Calculated properties

* KMn4IrAs2 [P4/mmm, no. 123]: DFT-r2SCAN incompressibility 40 GPa
* Ru2O5 [C2/c]: r²SCAN+rVV10 magnetic moment per atom 0.0 μB per atom
* NiFeHTeO6 [P1, no. 1]: r²SCAN+U (remark: not an altermagnet) degree of spin polarisation of a current flowing in the best direction 0.00 %, maximum altermagnetic spin splitting 0.00 eV, mean altermagnetic band splitting 0.000 eV
* Mn4NiIr [P4/mmm]: DFT-r2SCAN largest atom-resolved magnetic moment 3.73 Bohr magnetons, magnetization 0.00 T, magnitude of the spin polarization at the Fermi level 31 %, energy of the lowest non-ferromagnetic order relative to the ferromagnetic state -229 meV per magnetic atom
* CoNi4Pt [Cmmm, no. 65]: DFT-r2SCAN incompressibility 219 GPa
* MnTi2O6 [I4_1md, no. 109]: r²SCAN+U largest atom-resolved magnetic moment 2.61 Bohr magnetons, magnetization 0.00 T, energy of the lowest non-ferromagnetic order relative to the ferromagnetic state -4 meV per magnetic atom
* BaCo2NbN3 [I4/mmm, no. 139]: DFT-r2SCAN (remark: the magnetic order is undecided) magnetic moment per atom 0.5 μB per atom
* HfO(CO3) [Pbca, no. 61]: r²SCAN+rVV10 formation energy from the elements -2.6 eV per atom
* RuTaO5 [P2/m]: r²SCAN+rVV10 formation energy from the elements -2.0 eV per atom
* Li2CaCrC2H2 [Cmcm, no. 63]: DFT-r2SCAN largest atom-resolved magnetic moment 1.14 Bohr magnetons, magnetization 0.01 T, magnitude of the spin polarization at the Fermi level 2 %, energy of the lowest non-ferromagnetic order relative to the ferromagnetic state -25.3 meV per magnetic atom
* CuGa3O5 [P4/nmm, no. 129]: DFT-r2SCAN cell volume per atom 11 Å³/atom
* CaCo3Fe8O16 [R3m, no. 160]: r²SCAN+U volumetric mass density 4.89 g/cc, formation energy ΔE_cp relative to the most competing phases 36 meV/atom